Mg2FeTi3N6 [Pmma] was studied in r²SCAN, where its highest magnetic moment on any atom equals 3.27 Bohr magnetons, its magnetization equals 0.00 T, its magnitude of the spin polarization at the Fermi level equals 0.00 % and its energy gain of the FM state over the most stable alternative spin configuration equals -57.4 meV per magnetic atom.
The (10-14) surface of Ba3W2O9 [R-3c] was studied in r²SCAN, where its surface formation energy equals 0.61 J/m2.
Within HSE, orthorhombic CaGe2O5 is found to have a net spin moment of 0.00 μ_B/atom.
The (101) facet of TiNi2Rh [P4/mmm] was studied in r²SCAN, where its surface formation energy equals 2.69 J/m2.
Within r2SCAN+rVV10, averaged at 300 K, HoAlTeO6 [P312] is found to have an average hole effective mass of 4.16 m_e.
Within r2SCAN+rVV10, CrGeTeO8 [C2221] is found to have an atomic volume of 15.5 Å^3/atom.
Cu3AsTe3Se [R3m] was studied in r²SCAN, where its heat of formation equals -0.08 eV atom⁻¹.
Within r²SCAN, Sc3MgB4F [P3m1] (remark: the magnetic order is undecided) is found to have a highest magnetic moment on any atom of 0.06 Bohr magnetons, a magnetization of 0.02 T and a magnitude of the spin polarization at the Fermi level of 1 %.
PdF2 [Pa-3] was studied in r2SCAN0, where its highest magnetic moment on any atom equals 1.50 Bohr magnetons, its magnetization equals 0.00 T and its energy gain of the FM state over the most stable alternative spin configuration equals -34 meV per magnetic atom.
Within r²SCAN, AgHg2InS4 [I-42m] is found to have a net spin moment of 0.00 μ_B/atom.
Within r²SCAN, La2Ir3Ga [R-3m] is found to have a net spin moment of 0.00 μ_B/atom.
The (411) facet of Pd8Ge [I4/mmm] was studied in r²SCAN, where its work function equals 4.92 eV.